According to HSE, a Li-for-Ca substitution (Li_Ca) in CaAgSbTe3 (P21/m) has an acceptor ionization energy (0/-1) of 0.00 eV and a (0/-1) level's depth below the conduction band minimum of 1.22 eV.
At the DD-RSH-CAM level, an interstitial Ru atom (Ru_i) in tetragonal lead titanium oxide (P4mm) (remark: further charges may be stable) shows a (+1/0) level relative to the valence band maximum of 2.22 eV and a donor ionization energy (+1/0) of 1.63 eV.